formula; symmetry; case; theory; result; measured
La12Sn3Al; P4/mmm; -; HSE06 hybrid DFT; atomic volume 32.1 Å³/atom; -
Ti3Sn; Pmmn; -1% uniaxial strain along [001]; r2SCAN meta-GGA; atomic volume 17.8 Å³/atom; -
barium monoxide; P63mc; -; DD-RSH-CAM; theoretical Eg (direct) 4.953 eV; BaO (NaCl type, Fm-3m): smallest direct gap = 3.98 eV (single crystal, 2 K, direct gap at X point)
BaZrHf2O7; C2; -; SCAN+rVV10; E_form -3.70 eV atom⁻¹; -